B2GP-PLYP-D3(BJ)//ωB97X-D3(BJ) gives the gas-phase dissociative electron attachment e⁻ + SH(NEtMe) → S(NEtMe)⁻ + H (remark: not checked against measurements) a minimum energy thermochemically required for the reaction at 0 K of 1.65 eV.
rev-vdW-DF2 on r2SCAN+rVV10 geometries gives the reaction Si-O + NH3 → Si-NH2 + H-O of one molecule with one Si-O bond in a-Al<sub>2</sub>SiO<sub>5</sub> (single site picked for low TS energy, d(Si–O) = 1.57 Å, attacked Si coordination 4 O, leaving O coordination 1 Si + 1 Al, ∠Si–O–Al = 147°) (remark: not checked against measurements; a learned potential made the glass; other bonds change too; the search is unsure in glasses with a metal) a reactant complex energy with respect to the isolated molecule and the empty glass of -0.69 eV.
LDA gives Hf<sub>0.5</sub>Zr<sub>0.5</sub>O<sub>2</sub>:Mg (3.12 cat%) in the monoclinic P21/c phase with compensating V_O on 1.56% of sites (Zr<sub>16</sub>Hf<sub>15</sub>MgO<sub>63</sub> SQS supercell, one configuration, matched to the polar phase's (111) plane at 0% biaxial strain, own lowest-energy orientation) (remark: not checked against measurements; the monoclinic phase is strongly distorted) a tr(ε^S)/3 (static, relative) of 26.2, a static relative permittivity perpendicular to the film, strain fixed, long axis ~55° and twofold axis ~55° from the normal, normal in its acute angle of 23.0, a direction-averaged optical permittivity of 5.07, a lowest eigenvalue of the clamped static dielectric tensor of 17.0, an intermediate principal component of the static permittivity tensor (clamped) of 23.0 and a largest principal static ε<sub>r</sub> at constant strain of 38.7.
HSE06 on r2SCAN geometries gives an In atom (bonded to 5 O; 3.94 Å from the defect) at interstitial H (charge +1; as a hydroxyl; nearest metals Ga at 2.4 Å, Ga at 2.6 Å, In at 2.7 Å, In at 2.8 Å and Ga at 2.9 Å) in amorphous InGaZnO<sub>4</sub> quenched at 270 K/ps (remark: such values missed their lab check, which had only other elements; a learned potential made the glass) a ¹¹⁵In quadrupolar coupling constant C_Q of 381 MHz.
ωB97M-V/SMD//B3LYP-D4 gives aqueous Ge-Si scission with HF as the etching species (Ge(SiH<sub>3</sub>)<sub>3</sub>-SiH<sub>3</sub> cluster for SiGe) (extra explicit H2O: 3, etchant: 1 mol/L, pathway: direct, no adduct) (remark: this method missed its lab check; ωB97M-V's barriers for Ge and SiGe are far above those from measured etch rates) a gas-phase electronic energy term in the Gibbs free energy barrier ΔG‡ at 25 °C of 193.1 kJ mol⁻¹, a solvation part of ΔG<sub>act</sub> (continuum model, T = 25 °C) of -39.5 kJ mol⁻¹, a zero-point component ΔE<sub>ZPE</sub> of the Gibbs activation energy at 25 °C of -2.6 kJ mol⁻¹, a thermal enthalpy contribution to ΔG‡ at 25 °C of 0.3 kJ mol⁻¹ and a -TΔS term in the Gibbs free energy barrier at 25 °C of 51.4 kJ mol⁻¹.
PBEsol gives titanium-doped HfO<sub>2</sub> in the polar Pca2_1 phase, Ti on 6.25% of cation sites ((001) film, in-plane biaxial strain 0%, a single quasi-random Hf<sub>30</sub>Ti<sub>2</sub>O<sub>64</sub> configuration) (remark: not checked against measurements) a tr(ε^S)/3 (static, relative) of 24.5, a static dielectric constant normal to the film at fixed strain of 24.5, a direction-averaged optical permittivity of 5.29, a κ along the long axis a (static, fixed strain) of 21.7, a static dielectric constant along b at fixed strain of 27.4 and an ε<sub>33</sub>^S (static, polar axis c) of 24.5.
r2SCAN-D4//ωB97X-D3(BJ) predicts that the gas-phase dissociation Si(NH2)(NMe2)2 → Si(NMe2)2 + NH2 (remark: not checked against measurements) has a bond dissociation energy D_0 of 2.59 eV.
transition-state theory on r2SCAN+rVV10 predicts that the reaction [C7H5O2]* + Ru(EtCp)2 → EtCp* + [C7H5O2]Ru(EtCp) (Ru(EtCp)2 = bis(ethylcyclopentadienyl)ruthenium) at a full inhibitor layer of benzoic acid (bound by PhCOOH + NH2* → C7H5O2* + NH3; 4.3 per nm²), less one molecule per cell, on amorphous Si3N4 with 4.3 NH2 and 4.3 NH per nm² (1.16 nm² cell, gas at 10 Pa) (remark: not checked against measurements; from a constrained structure, not a true saddle; its edge-sharing tetrahedra may be unusually reactive; one patch of a glass that a learned potential made; the final products' energy is unknown; the slab has a lower form; with estimated vibrations) has a log10 of net reaction events per site per second at 150 °C, disregarding competing reactions of -75.8, a log10 of net reaction events per site per second at 250 °C, disregarding competing reactions of -61.6 and a log10 of net reaction events per site per second at 350 °C, disregarding competing reactions of -51.9.
r2SCAN with semicore states gives an O atom (bonded to 2 In, 1 Ga and 1 Zn at 1.82 to 2.29 Å) in amorphous multicomponent oxide with In, Ga and Zn cations in a mole ratio of 3:1:2 (quenched, defect-free, sample ID 6) (remark: such values missed their lab check; a learned potential made the glass) an electric quadrupole coupling constant C_Q of the O-17 nucleus of 3.50 MHz.
DD-r2SCAN gives a substitutional Se impurity at the O site in monoclinic HfO<sub>2</sub> (4-fold Hf-coordinated O site, mean distance 2.20 Å, total magnetic moment 0 μB for q = +6 and 1 μB for q = +5, metastable configuration for q = +6) (remark: it has rearranged away from the named sites; a lower electronic state was found; one charge is never the lowest (negative U); an unsure charge correction; the host also self-traps holes; such values missed their lab check) a vertical hole photoionization energy of the defect in charge state +6 of 4.20 eV.
RPBE on r2SCAN+rVV10 geometries gives one Au atom on free-standing monolayer 1H-MoTe2 with one Mo vacancy (remark: the same calculation in r2SCAN+rVV10 missed its lab check) an E<sub>bind</sub> at the most favourable binding site, free-atom reference, positive when bound of 2.70 eV, a relative energy of the permeation transition state (reference: isolated atom) of -1.08 eV, a ΔE at the most stable site, relative to an adatom on the defect-free sheet of -2.06 eV and a transition-state energy for passing through the sheet, relative to an adatom on the pristine sheet of -0.44 eV.
r2SCAN+rVV10 predicts that the etch step (*Si)SiH(OH)2 + H(g) → *Si• + SiH2(OH)2(g) (H• breaking the last Si-Si back bond) on Si(111) with a full layer of H, one on each top Si atom (A = 1.15 nm² per surface cell) (remark: not checked against measurements) has a ΔE<sub>r</sub> from isolated reactants to desorbed products of -0.99 eV, an energy of the adsorbed product state with respect to the separated reactants of -1.28 eV and an energy change on desorption of the gaseous product of 0.29 eV.
DD-PBE0 predicts that H_i in a-Ga-Zn-O (Ga:Zn = 1:5) (N = 150 atoms, sample 2, E<sub>F</sub> − E<sub>CBM</sub> = 0, with respect to ½H<sub>2</sub>) (remark: a learned potential made the glass; the activation energy is too high, to judge by measurements) has an E<sub>form</sub>,min + E<sub>mig</sub> (long-range), charge +1 of 0.93 eV.
LDA predicts that polar orthorhombic (Pca21) Hf0.5Zr0.5O2 with Si on 9.38% of the cation sites (stress-free, one quasi-random Zr15Hf14Si3O64 cell, single domain, axis 1 the long one and 3 along the polarization as counted from fluorite) (remark: not checked against measurements; functionals disagree widely) has a piezoelectric tensor element e33 of -1.87 C/m2.
r2SCAN on r2SCAN+rVV10 geometries gives a Cl atom (bonded to Mo, and to Zn of the surface; Cl-Mo 2.69 Å, Cl-surface Zn 2.34 Å) of intact adsorbed MoO2Cl2 on hydroxyl-terminated wurtzite ZnO(0001) with bridging OH at a surface density of 5.6 nm⁻² (coverage = 0.92/nm2) (remark: the slab has an unscreened polarization field; partly dissociated, with a bond stretched by over 18%; a bond of the surface opens) a ground-state q<sub>Bader</sub>(Cl) of -0.65 e, a final-state partial charge on Cl from Bader analysis, including the charge of the core hole of 0.03 e and an increase in the adsorbate's Bader electron population with the core hole (an overestimate of the charge transfer) of 0.22.
LAK on r2SCAN geometries gives an O atom (bonded to 1 In, 1 Ga and 2 Zn; 3.59 Å from the defect) at interstitial H (charge -1; as H on metal; nearest metals In at 1.8 Å, In at 2.5 Å, In at 2.9 Å, Zn at 3.3 Å and Zn at 3.5 Å) in amorphous multicomponent oxide with In, Ga and Zn cations in a mole ratio of 4:1:1 (remark: such values missed their lab check; a learned potential made the glass; usually not the lowest form at this charge; includes a lasting rearrangement of the glass) an electric quadrupole coupling constant C_Q of the O-17 nucleus of 2.90 MHz.
r2SCAN+rVV10 gives Hf,C-codoped wurtzite Al<sub>0.67</sub>Sc<sub>0.33</sub>N with 2.08% of the cation sites occupied by Hf and 2.08% of the anion sites by C (fully relaxed, single Al<sub>31</sub>Sc<sub>16</sub>HfCN<sub>47</sub> SQS) (remark: this method missed its lab check) a thickness-mode electromechanical coupling coefficient kt² of 23.9 %.
transition-state theory on ωB97M-V//r2SCAN+rVV10 predicts that tetrakis(tert-butoxo)hafnium adsorbed on a full inhibitor layer of bis(dimethylamino)dimethylsilane (bound by SiMe2(NMe2)2 + H* → SiC4H12N* + C2H7N; 2.1 per nm²), less one molecule per cell, on amorphous SiO2 with 4.1 OH per nm² (1.45 nm² cell) (remark: not checked against measurements; crowded by its periodic images; one patch of a glass that a learned potential made; the reference layer relaxed to a lower form; the slab has a lower form; with estimated vibrations) has an Arrhenius E<sub>a</sub> for molecular desorption at 250 °C of 1.13 eV, a base-10 logarithm of the rate constant for desorption of the intact molecule in s⁻¹ at 150 °C of 7.3, a base-10 logarithm of the rate constant for desorption of the intact molecule in s⁻¹ at 250 °C of 9.9 and a base-10 logarithm of the rate constant for desorption of the intact molecule in s⁻¹ at 350 °C of 11.7.
HSE06 ΔSCF on r2SCAN+rVV10 geometries predicts that a Zn atom (bonded to 2 Cl, and to 2 O of the surface) of intact adsorbed ZnCl2 on hydroxylated α-Al<sub>2</sub>O<sub>3</sub>(0001) surface with 15.3 bridging OH groups per nm² (coverage = 0.73/nm2) (remark: its lab check passed, but had no case like this; its calibration, in a metal, may not carry over) has a Zn 2p3/2 BE (vs. E<sub>vac</sub> of the adsorbate-free surface, one-point calibration to experiment) of 1026.29 eV.
r2SCAN predicts that an O atom (bonded to 3 In; 3.90 Å from the defect) at interstitial H (charge -1; as H on metal; nearest metals In at 1.7 Å, In at 2.0 Å, In at 3.0 Å, In at 3.1 Å and In at 3.1 Å) in amorphous In2O3 (remark: not checked against measurements; a learned potential made the glass; usually not the lowest form at this charge; includes a lasting rearrangement of the glass; without the cell's charged background, about 0.2 eV higher per unit of positive charge; with the core hole its sign may differ) has an initial-state contribution to the O 1s binding energy shift from the average over O atoms in the defect-free film of -0.16 eV and an initial-state O 1s core-level binding energy shift relative to the same atom in the defect-free structure of 0.04 eV.
r2SCAN gives diffusion of the Al self-interstitial along the Σ7 (321)[-111] symmetric tilt grain boundary in CsCl-type NiAl (remark: not checked against measurements; a path might leave an antisite behind; may depend on the cell's width) a migration barrier E<sub>m</sub>, [1-45] direction of 1.40 eV.
rev-vdW-DF2 with HSE06 band edges predicts that a substitutional Ni impurity at the B site in zinc-blende BP in F-43m (using elemental reference phases for the atomic chemical potentials) (remark: not checked against measurements) has a formation energy for E<sub>F</sub> in the middle of the band gap of 2.71 eV and a lowest-formation-energy charge state at midgap of 0.00 e.
rev-vdW-DF2 predicts that substitutional Sb at a lattice site 0.7 Å below the stepped Mo(321) surface has a height of Sb relative to the top atomic plane of the clean surface of -0.13 Å, a Sb offset from the lattice site of 0.65 Å, a shortest Sb–Mo distance of 2.78 Å, a Sb Bader charge of -0.34 e and a largest atomic displacement in the host lattice of 0.08 Å.
PBE0-D3(BJ)//ωB97X-D3(BJ) predicts that the removal of one iodine atom from an isolated MoO<sub>2</sub>I<sub>2</sub> molecule to leave MoO<sub>2</sub>I (remark: not checked against measurements) has a bond dissociation energy D_0 of 2.93 eV.
r2SCAN with spin–orbit coupling gives orthorhombic Al<sub>6</sub>Re in Cmcm (crystal structure from r2SCAN, cell edges b, a, c in order of increasing length) a G/A (ballistic) across (001) of 0.308 ×10¹⁵ S/m², a G/A (ballistic) across (100) of 0.193 ×10¹⁵ S/m², a G/A (ballistic) across (010) of 0.276 ×10¹⁵ S/m², a G/A (ballistic) across (110) of 0.236 ×10¹⁵ S/m², a G/A (ballistic) across (101) of 0.243 ×10¹⁵ S/m² and a G/A (ballistic) across (011) of 0.279 ×10¹⁵ S/m².
ωB97M(2)//PBE0-D3(BJ) gives the gas-phase reaction W(O)H4 → W(O)H3 + H (remark: not checked against measurements) a bond dissociation enthalpy at 298 K of 272.8 kJ mol⁻¹.
harmonic transition-state theory on RPBE//rev-vdW-DF2 predicts that cyclo[CH<sub>2</sub>CHCHCHCHCH]* → C<sub>6</sub>H<sub>6</sub>* + H* on Ru(10-15) has a log10 of the forward rate constant in s⁻¹ at 200 °C of 8.1, a log10 of the forward rate constant in s⁻¹ at 300 °C of 8.9, a log10 of the forward rate constant in s⁻¹ at 400 °C of 9.5 and a log10(k<sub>rev</sub>/s⁻¹) at 300 °C, per site at unit coverages of 4.5.
dielectric-dependent r2SCAN hybrid on r2SCAN geometries predicts that the screw-oriented perfect dislocation in cubic ZnS in F-43m (Burgers vector 1/2⟨110⟩, line along ⟨110⟩, core structure: shuffle set, in the middle of a six-membered ring, dipole array with cores 19 Å apart) (remark: the same calculation in HSE06 missed its lab check) has an E<sub>HOMO</sub> − E<sub>VBM</sub>(bulk), with bulk E<sub>g</sub> = 3.95 eV of 0.13 eV and a lowest unoccupied level relative to the bulk VBM (bulk band gap 3.95 eV) of 3.75 eV.
HISS predicts that model 2 of the a-SiO<sub>2</sub>/a-InGaZnO<sub>4</sub> interface with a nearby oxygen vacancy (3.2 Å from interface 1 on the amorphous InGaZnO<sub>4</sub> side) (remark: one site in one model; shallow levels aren't counted; a nearby site is lower; a lower state of another sort isn't counted; a lower structure may be missing) has a stable defect charge at E<sub>F</sub> − E<sub>V</sub> = 0, with E<sub>V</sub> that of a-InGaZnO<sub>4</sub> of 2 e and a charge state of lowest formation energy at the conduction band minimum of amorphous InGaZnO<sub>4</sub> of 0.00 e.
rev-vdW-DF2 on r2SCAN+rVV10 geometries predicts that one Nb atom on free-standing monolayer 1H-WS2 with a vacancy of one W and three of its S neighbours (cut from the upper face) (remark: the same calculation in r2SCAN+rVV10 missed its lab check) has an E<sub>bind</sub> at the most favourable binding site, free-atom reference, positive when bound of 9.28 eV, a relative energy of the permeation transition state (reference: isolated atom) of -8.47 eV, a ΔE at the most stable site, relative to an adatom on the defect-free sheet of -6.87 eV and a transition-state energy for passing through the sheet, relative to an adatom on the pristine sheet of -6.05 eV.
PBE0-D3(BJ)//ωB97X-D3(BJ) gives the gas-phase dissociative electron attachment e⁻ + AsN → As⁻ + N (parent molecule: arsenic mononitride) (remark: not checked against measurements) a minimum energy thermochemically required for the reaction at 0 K of 3.74 eV.
PBE0-D3(BJ)//ωB97X-D3(BJ) predicts that the gas-phase DEA reaction SiH(OSiH<sub>3</sub>) + e⁻ → Si(OSiH<sub>3</sub>) + H⁻ (remark: not checked against measurements) has a minimum energy thermochemically required for the reaction at 0 K of 2.40 eV.